Simulation summary

r2SCAN molecular dynamics gives a primary knock-on oxygen atom in hafnium dioxide (192-atom monoclinic baddeleyite cell at 0 K, a < b < c setting, β = 99°, struck atom bound to 4 Hf, knocked approximately 3° away from [-100] and 43° away from a bonded neighbour, with the O atom 2.2 Å ahead lying 1.2 Å off the initial line of flight) (remark: not checked against measurements) a total formation energy of the relaxed defects left by a recoil of 20.6 eV of 5.26 eV. DFT-r2SCAN predicts that a single F-for-O substitution in an amorphous InGaZnO<sub>4</sub> model obtained by cooling at 3 K ps⁻¹ (at an O site with original In–O bond lengths of 2.06, 2.09 and 2.10 Å) (remark: a learned potential made the glass; not checked against measurements; one site in one model; in a larger cell the conduction band may take its electrons) has a (−/+) charge transition level below the CBM of -0.53 eV. r2SCAN+rVV10//rev-vdW-DF2 gives the reaction Cu(P(CH3)3)(acac)(g) + 9/2 [AlH(CH3)2]2(g) → CuAl2(s) + AlH2(acac)(g) + 6 Al(CH3)3(g) + P(CH3)3(g) + 7/2 H2(g) (acac: acetylacetonate) (remark: this method missed its lab check, putting depositions too far uphill) a ΔE<sub>elec</sub> of reaction of 1.36 eV, a reaction Gibbs energy at 200 °C with all gaseous species at partial pressures of 1 bar of -3.12 eV, a reaction Gibbs energy at 300 °C with all gaseous species at partial pressures of 1 bar of -3.96 eV and a reaction Gibbs energy at 400 °C with all gaseous species at partial pressures of 1 bar of -4.81 eV. ωB97M-V/SMD//B3LYP-D4 predicts that the oxidation of the Si–Ge bond in the SiGe cluster model Si(SiH<sub>3</sub>)<sub>2</sub>(OH)-GeH<sub>3</sub> by HO<sub>2</sub>⁻ in water (3 extra explicit H2O, [etchant] = 1 M, multistep oxidation pathway) (remark: this method missed its lab check; ωB97M-V's barriers for Ge and SiGe are far above those from measured etch rates) has a gas-phase electronic energy term in the Gibbs free energy barrier ΔG‡ at 25 °C of 11.2 kJ mol⁻¹, an implicit solvation term in ΔG‡ (25 °C) of 12.1 kJ mol⁻¹, a zero-point energy contribution to the Gibbs free energy of activation at 25 °C of -2.8 kJ mol⁻¹, a thermal enthalpy term ΔH‡_therm of the Gibbs energy of activation at 25 °C of -0.8 kJ mol⁻¹ and a −TΔ‡S (25 °C) of 2.9 kJ mol⁻¹. r2SCAN+rVV10 gives Rh(111) with adsorbed SiH<sub>3</sub>(NiPr<sub>2</sub>) and no other surface species or termination layer (molecular adsorbate, areal density 1.01 nm⁻²) (remark: at best metastable, as a reacted form is lower in r2SCAN+rVV10) an adsorption-induced deformation energy of the surface of 0.01 eV, an E<sub>def</sub>(adsorbate) of 0.03 eV, an interaction energy between the deformed adsorbate and the deformed surface of -1.08 eV and an E<sub>ads</sub>,nl (nonlocal dispersion part of the adsorption energy) of -0.69 eV. DFT-r2SCAN predicts that substitutional C on the As site at the Ga-core 90° Shockley partial in gallium(III) arsenide (space group F-43m, no. 216) (Burgers vector 1/6⟨112⟩, line along ⟨110⟩, glide plane (111), core structure: glide set, with the double-period reconstruction, one defect per 16.0 Å of line) has a distance between carbon and its closest atom in the bulk, charge -1 of 2.04 Å and a net charge on the carbon atom from Löwdin population analysis, for the bulk defect with total charge -1 of -0.75 e. HSE06 on r2SCAN geometries predicts that an O vacancy (charge +1; the missing O was bonded to 2 In and 2 Zn; nearest metals In at 2.0 Å, Zn at 2.1 Å, In at 2.5 Å, Zn at 2.6 Å and Zn at 3.4 Å) in a-In-Zn-O (cation ratio In:Zn = 1:5) (remark: not checked against measurements; a learned potential made the glass; it may ionize in a larger cell; this form is never the stable one in HSE06) has a square root of the second central moment of the full EPR spectrum due to In, Ga and H hyperfine interactions of 425.8 mT, an rms width of the whole ESR spectrum from In, Ga and H hyperfine coupling with the dominant nucleus omitted of 16.9 mT and an unpaired-spin participation ratio relative to the cell size (about 150 atoms) of 0.042. HSE06 on r2SCAN geometries predicts that an O atom (bonded to 4 In; 3.01 Å from the defect) at interstitial H (charge +1; as a hydroxyl; nearest metals In at 2.5 Å, In at 2.6 Å, In at 2.7 Å, In at 2.8 Å and In at 3.0 Å) in amorphous In2O3 (remark: such values missed their lab check; a learned potential made the glass; the sign means little, as η is near 1) has a C_Q(¹⁷O) of 2.43 MHz. scalar-relativistic r2SCAN gives the Se–Pt pair (neutral atoms, isolated) (lowest-energy electronic solution found, vs. two non-interacting atoms) (remark: not checked against measurements) an energy relative to the separated atoms at R = 0.35 Å of 9075.9 eV, an energy relative to the separated atoms at R = 0.4 Å of 6233.4 eV, an energy relative to the separated atoms at R = 0.45 Å of 4399.4 eV, an energy relative to the separated atoms at R = 0.5 Å of 3138.0 eV, an energy relative to the separated atoms at R = 0.6 Å of 1644.0 eV and an energy relative to the separated atoms at R = 0.7 Å of 926.7 eV. PBEsol + Landauer transport gives Zn at the Σ5 CSL twist boundary on the (001) plane of fcc Cu (sitting substitutionally on Cu positions, solute excess counted as 3.13 solute atoms per nm²) (remark: the same calculation in r2SCAN missed its lab check on pure metals' clean boundaries; may not be converged) a solute contribution to the specific grain boundary resistance of 0.007 fΩ m², an area-specific resistance of 0.167 fΩ m², an average reflection probability R of 15.7 % and a G/A (Landauer) of 0.9367 ×10¹⁵ S/m². RPBE on rescaled PBEsol geometries gives the scandium trialuminide (221) surface (L12 structure, unreconstructed, vicinal to (111), lowest-energy edge termination in PBEsol at midway chemical potentials, whose least coordinated atom is Sc with 7 neighbours, with 0.33 more Sc atoms per period than the crystal and its terraces would have) (remark: not checked against measurements) an E<sub>vac</sub> − E<sub>F</sub> of 3.81 eV. rev-vdW-DF2//r2SCAN+rVV10 gives the etch reaction GaF3(s) + Hacac(g) → GaF2(acac)(g) + HF(g) of bulk solid phase of GaF<sub>3</sub> (space group R-3c) (remark: only r2SCAN+rVV10 has a lab check's verdict) an overall reaction energy per removed atom of 1.30 eV. rev-vdW-DF2 gives the reaction CH<sub>3</sub>C(CH<sub>2</sub>)N* + O* → CH<sub>3</sub>C(CH)N* + OH* on the Mo(110) surface (remark: not checked against measurements) a ΔE<sub>r</sub> (each adsorbed species calculated separately) of 0.71 eV. optB88-vdW//r2SCAN+rVV10 predicts that HfCl4 adsorbed on a full inhibitor layer of ethanethiol (bound by EtSH → C2H5S* + ½ H2; 6.3 per nm²) on Ru(0001) (clean surface) (slab cell with a surface area of 1.57 nm²) (remark: not checked against measurements) has an energy change on adsorption of the intact molecule (negative if bound) of -0.43 eV. RPBE//rev-vdW-DF2 gives Pd<sub>6</sub>P (space group P2<sub>1</sub>/c, no. 14) (remark: not checked against measurements; counts from a falsely ferromagnetic state of an element) a harmonic Gibbs free energy of formation at 200 °C from solid Pd and black phosphorus of -0.331 eV/atom, a harmonic Gibbs free energy of formation at 300 °C from solid Pd and black phosphorus of -0.333 eV/atom and a harmonic Gibbs free energy of formation at 400 °C from solid Pd and black phosphorus of -0.335 eV/atom. DFT-HSE06 predicts that ScAu<sub>4</sub> (space group I4/m, no. 87) (r²SCAN geometry) has an areal ballistic conductance for transport normal to the (001) plane of 0.423 ×10¹⁵ S/m², an areal ballistic conductance for transport normal to the (100) plane of 0.439 ×10¹⁵ S/m², an areal ballistic conductance for transport normal to the (110) plane of 0.450 ×10¹⁵ S/m², an areal ballistic conductance for transport normal to the (101) plane of 0.453 ×10¹⁵ S/m² and an areal ballistic conductance for transport normal to the (111) plane of 0.465 ×10¹⁵ S/m². RPA@r2SCAN on r2SCAN+rVV10 geometries gives the 180° polarization domain wall on (10-10) in wurtzite-structure CuI (zigzag-oriented inversion boundary, IDB* structure) (remark: not checked against measurements; a lower form on the path isn't counted; in a short cell, with convergence untested) a domain wall energy density of 57 mJ/m² and a Peierls barrier of the domain wall per unit area of 111.0 mJ/m². HSE06-D3(BJ)//r2SCAN+rVV10 gives the reaction SiCl2(g) → SiCl2* (addition to dangling bonds; one Si atom bonds to the bare site) at a bare C atom at a step's edge on otherwise H-terminated 4H-SiC(0001) with bilayer steps (H on an adjacent C, 2.62 nm² surface cell) (remark: not checked against measurements) a ΔE<sub>ads</sub> before reaction (negative if bound) of -0.57 eV and an E<sub>rxn</sub> (product vs. separated reactants) of -2.00 eV. HSE06 on r2SCAN geometries gives an O atom (bonded to 4 Zn; to 1 In and 3 Zn without the defect; 2.78 Å from the defect) at interstitial H (charge -1; as a hydroxyl; nearest metals Zn at 2.2 Å, Zn at 2.7 Å, In at 2.7 Å, Zn at 2.7 Å and Zn at 2.8 Å) in In-Ga-Zn oxide (amorphous, 1:1:4 metal atomic ratio) (remark: such values missed their lab check; a learned potential made the glass; it may ionize in a larger cell; metals trap two of the electrons, and in HSE06 such forms are almost never as stable as charge +1) a C_Q(¹⁷O) of -2.11 MHz. r2SCAN+rVV10 predicts that the reaction Si-O + NH3 → Si-NH2 + H-O of one molecule with one Si-O bond in fluorosilicate glass (SiOF) with 7% F (modelled as Si36F8O68) (at one 1.63 Å bond picked for a low transition state and for a low product, with the attacked Si bonded to 4 O, and the leaving O to 2 Si at an angle of 123° to the bond, at the transition state) (remark: the glass is a bond-switching model) has an imaginary frequency (rest of the glass fixed) of 64 1/cm, a distance of the departing oxygen atom from the attacked silicon atom of 2.53 Å, a Si–N distance (attacked atom to the molecule's N) of 1.82 Å, a N–H distance (N from the molecule, H the transferred atom) of 1.09 Å and a separation between the departing oxygen and the hydrogen being transferred of 1.51 Å. r2SCAN+rVV10 gives an orthorhombic (Pca2_1) Hf<sub>0.5</sub>Zr<sub>0.5</sub>O<sub>2</sub>(111) ferroelectric capacitor with Ru(0001) electrodes at zero bias (6 cation planes thick, ordered alloy, hcp Ru strained to fit the film, abrupt single-domain model, polarization counted from cubic fluorite, with 1/2 O removed and 1/2 N added for each outermost cation at its top interface, polarized away from the top interface) (remark: not checked against measurements) an electron barrier shift ΔΦ<sub>e</sub> at the upper interface (nonstoichiometric minus stoichiometric) of -0.15 eV. ωB97M-V//r2SCAN+rVV10 gives the etch step (*Si)SiF3 + H2O(g) → *SiH + SiF3(OH)(g) (H2O breaking the last Si-Si back bond; once the site has reacted with 2 HF) on mono-H-terminated Si(111), one H per top-layer Si (A = 1.15 nm² per surface cell) (remark: r2SCAN+rVV10 missed its lab check on barriers; a lower path may exist) an intrinsic activation energy (relative to the adsorbed reactant) of 1.75 eV, a transition-state energy relative to the separated reactants of 1.53 eV and a reverse barrier from the adsorbed products of 3.28 eV. PBEsol on r2SCAN geometries predicts that an excess Zn atom in non-crystalline Al<sub>3</sub>O<sub>3</sub>N (charge state q = 0, lowest-energy site per supercell, averaged over supercells) (remark: not checked against measurements; a learned potential made the glass) has an incorporation energy with respect to bulk Zn of 1.95 eV and an E<sub>sol</sub> (ref. free Zn atom) of 0.37 eV. RPBE//rev-vdW-DF2 gives HCl adsorbed on Si-terminated ZrSi2(021) (axes c < a < b) (remark: the same calculation in rev-vdW-DF2 missed its lab check; some starts fell apart, so it may be short-lived) a chemisorption or physisorption energy (negative if bound) of 0.18 eV. scalar-relativistic PBE0 predicts that the He–Li pair (neutral atoms, isolated) (lowest-energy electronic solution found, vs. two non-interacting atoms) (remark: not checked against measurements) has an energy relative to the separated atoms at R = 0.05 Å of 1367.4 eV, an energy relative to the separated atoms at R = 0.07 Å of 891.5 eV, an energy relative to the separated atoms at R = 0.1 Å of 548.8 eV, an energy relative to the separated atoms at R = 0.125 Å of 398.1 eV, an energy relative to the separated atoms at R = 0.15 Å of 303.4 eV and an energy relative to the separated atoms at R = 0.2 Å of 195.5 eV. r2SCAN+rVV10//PBE0-D3(BJ) predicts that the gas-phase reaction Al(CH3CH(CH3)O)(CH3)2 → Al(CH3)3 + CH3CHO (remark: the same calculation in ωB97M-V missed its lab check on main-group barriers; the saddle lies below the separated products) has an Eyring activation enthalpy at 298 K (single step) of 140.8 kJ mol⁻¹. CCSD(T)//ωB97X-D3(BJ) gives the gas-phase dissociative electron attachment e⁻ + Y(SH)2 → Y(SH)⁻ + SH (remark: not checked against measurements) a thermochemical threshold at 0 K of 2.93 eV. r2SCAN on r2SCAN+rVV10 geometries predicts that a free-standing rock-salt (Fm-3m) MgO(100) slab with 8 cation layers (2×2 cell, with 1 × (O replaced by 2 F) on each face per 35 Å² cell) (remark: not checked against measurements) has a surface energy per unit area (mean of both faces, relative to the crystal and free HF and H2O at 0 K) of 0.49 J/m^2, an energy relative to the bulk rock salt (Fm-3m) phase and free HF and H2O at 0 K of 67.0 meV per cation, a reaction energy relative to the bare film per O replaced by 2 F, consuming HF and releasing H<sub>2</sub>O (negative if favorable) of -1.328 eV and an absolute vacuum-level difference between the two surfaces of 0.00 eV. TASK predicts that the H interstitial near the interfaces of a Hf<sub>0.5</sub>Zr<sub>0.5</sub>O<sub>2</sub>/SiO<sub>2</sub>/Si(001) gate stack (6.5 Å into the Si from interface 1, the upper (001) face of Si against SiO<sub>2</sub>, bonded to 2 Si at charge +1, bonded to 1 Si at charge -1) (remark: one site in one model; its depth differs with its charge; the same calculation in HSE06 missed its lab check) has an E<sub>t</sub> − E<sub>v</sub> (+1/-1), Si of 0.66 eV. rev-vdW-DF2 gives splitting of chemisorbed SiBrCl into adsorbed SiBr and a chlorine adatom on Si-terminated NbSi<sub>2</sub>(10-12) (remark: this method missed its lab check) an activation barrier relative to the adsorbed reactant of 0.23 eV. optB88-vdW//rev-vdW-DF2 predicts that the cyclo[CH<sub>2</sub>CHCHCHCHCH] surface species on nickel (111) (remark: the same calculation in rev-vdW-DF2 missed its lab check) has an E<sub>f</sub> (vs. CH<sub>4</sub>(g), H<sub>2</sub>(g)) of 4.81 eV. RPBE//rev-vdW-DF2 gives CH<sub>3</sub>NH* → CH<sub>3</sub>* + NH* over the Si-terminated (011) facet of PtSi (b < a < c) (remark: not checked against measurements; the surface itself rearranges) a ΔE<sub>r</sub> (each adsorbed species calculated separately) of 0.00 eV.